Simulation summary

| Formula | System | Functional | Remark | N 1s core ionization energy (relative to the vacuum level of the surface with no adsorbate, calibrated using one experimental peak) [eV] | N 1s binding energy shift relative to the substrate peak [eV] | N 1s CLS in the initial-state approximation, relative to the substrate peak [eV] | Final-state (screening) contribution to the N 1s binding energy shift from the substrate line [eV] |
|---|---|---|---|---|---|---|---|
| β-Si3N4(0001) (6.0 NH2/nm², 6.0 NH/nm²) | surface N atom (bonded to 3 H and Si; donating an H bond to N, donating 2 H bonds to O; level with the adsorbate-free surface's top heavy atom) beside reacted trifluoroacetylacetone (enol) (split into C5H4F3O2 (with no bond to the surface) and H (on N)), θ = 0.67 nm⁻² | r2SCAN ΔSCF on r2SCAN+rVV10 geometries | its lab check passed, but had no case like this; other products may be lower | 404.01 | 3.59 | 2.54 | 1.05 |